DFT results

Formula & Space group & System & Method & Work function Φ [eV] \\
\hline
TmMn₁₂ & I4̄m2 & (101) surface plane, outermost layer half a layer of Mn, subsurface Mn and 2 Mn & r²SCAN & 4.18 \\
YRhGe & Pnma & (101) surface plane, outermost layer Y₂Ge, subsurface Rh & r²SCAN & 2.96 \\
ErCu4Al8 & I4/mmm & (100) surface, ending in half a plane of Al over ErAl4 & r²SCAN & 4.11 \\
Sc3AsSe2 & Immm & (011) surface, ending in Se over Sc and Se & r²SCAN & 4.31 \\